Computed values

According to r2SCAN-D4/SMD//B3LYP-D4, the aqueous cleavage of the B-F bond of [BF3-F]⁻ by water (helped by HF) (3 further explicit waters, etchant at 1 mol/L, an alternative to the lowest path found, dissociative path) (remark: this method missed its lab check; rough, as a constrained structure stands in for a saddle) has a Gibbs energy barrier at 25 °C (largest rise from the reactants or any minimum reached first) of 145.6 kJ/mol.
At the LAK on r2SCAN geometries level, an O atom (bonded to 1 In and 2 Ga; 3.05 Å from the defect) at an O vacancy (charge +2; the missing O was bonded to 2 In, 1 Ga and 1 Zn; nearest metals Ga at 2.1 Å, In at 2.3 Å, Zn at 2.6 Å, In at 3.1 Å and Zn at 3.3 Å) in amorphous phase of In-Ga-Zn-O with 1:2:1 cation stoichiometry (remark: such values missed their lab check; a learned potential made the glass) shows a quadrupole coupling C_Q of ¹⁷O of 5.29 MHz.
According to transition-state theory on RPBE, a single Ni adatom at a B step (with a triangular microfacet) of Co(0001) (remark: the same calculation in r2SCAN+rVV10 missed its lab check on barriers; only a scale, as the barrier is under 3 kT) has a rate per path of hopping on the terrace (250 °C) of 1.7e+11 s⁻¹ and a rate per path of hopping on the terrace (400 °C) of 3.1e+11 s⁻¹.
At the optB86b-vdW on r2SCAN geometries level, dissolved Sn in Mo3Si (Pm-3n) (rich limits set by the pure elements or spontaneous vacancies, ignoring other compounds) (remark: the same calculation in r2SCAN missed its lab check; this route is in doubt) shows an equilibrium activation energy of diffusion by Mo vacancies, from its most stable site (Mo-rich) of 6.65 eV and an equilibrium activation energy of diffusion by Mo vacancies, from its most stable site (Si-rich) of 4.62 eV.